DFT results

When amorphous Al88Hf12 oxide is calculated with r²SCAN+rVV10 (remark: a learned potential made the glass), the harmonic vibrational heat capacity per unit mass at 100 K is 0.178 J/g·K, the harmonic vibrational heat capacity per unit mass at 150 K is 0.309 J/g·K, the harmonic vibrational heat capacity per unit mass at 200 K is 0.425 J/g·K, the harmonic vibrational heat capacity per unit mass at 250 K is 0.521 J/g·K, the harmonic vibrational heat capacity per unit mass at room temperature is 0.597 J/g·K and the harmonic vibrational heat capacity per unit mass at 400 K is 0.701 J/g·K.

We ran r²SCAN+rVV10 on amorphous Zn67Ge25In8 oxide (remark: a learned potential made the glass; this method failed its lab check; its conductivities tend to be low) and found that its κ at room temperature in the Allen-Feldman model is 0.703 W m⁻¹ K⁻¹ and its thermal diffusivity κ/(ρc) at room temperature is 0.279 mm²/s.

We ran r²SCAN on glassy Si$_{0.39}$Al$_{0.33}$Sr$_{0.28}$O$_{1.555}$ (remark: a learned potential made the glass) and found that its static relative permittivity is 7.843.

We ran r²SCAN with HSE06's shift on glassy As$_{0.21}$Se$_{0.67}$S$_{0.12}$ (remark: a learned potential made the glass; this method failed a lab check: Tauc gap, between like materials) and found that its calculated E$_{Tauc}$ is 1.593 eV.

We ran r²SCAN+rVV10 on amorphous Al60Si40 oxynitride with 8% N (remark: a learned potential made the glass) and found that its clamped-ion relative permittivity is 2.68 and its static relative permittivity is 6.92.

When glassy Ta$_{0.51}$Si$_{0.31}$Ti$_{0.1}$Ga$_{0.08}$O$_{2.215}$ is calculated with r²SCAN (remark: a learned potential made the glass), the static relative permittivity is 11.838.

We ran r²SCAN+rVV10 on glassy Si–C (5 at.% Si and 95 at.% C, ρ = 3.284 g/cm³) (remark: a learned potential made the glass; this method failed its lab check; its conductivities tend to be low) and found that its κ$_{AF}$(100 K) is 0.427 W m⁻¹ K⁻¹, its κ$_{AF}$(150 K) is 0.851 W m⁻¹ K⁻¹, its κ$_{AF}$(200 K) is 1.30 W m⁻¹ K⁻¹, its κ$_{AF}$(250 K) is 1.73 W m⁻¹ K⁻¹, its κ$_{AF}$(400 K) is 2.68 W m⁻¹ K⁻¹ and its κ$_{AF}$(500 K) is 3.07 W m⁻¹ K⁻¹.

We ran r²SCAN on melt-quenched amorphous Mo$_{0.59}$Nb$_{0.25}$Ti$_{0.16}$ (remark: a learned potential made the glass; some cells are partly ordered) and found that its dens. is 8.64 g cm⁻³.